Formula  Symmetry  Functional  Theoretical band gap [eV]
PtSSe  C2/m  LDA  0.00